Computed values

| Compound | Symmetry | Theory | Result |
|---|---|---|---|
| AuRbTe | P63/mmc, #194 | DFT (PBE) | ΔEf -0.68 eV atom⁻¹ |
| ZrTaC2 | R-3m | r2SCAN meta-GGA | crystal density 10.26 g/cm3; E_hull (compound itself excluded from the hull) -18 meV atom⁻¹; E_coh 8.09 eV atom⁻¹; density of states at the Fermi energy 0.27 per eV per atom |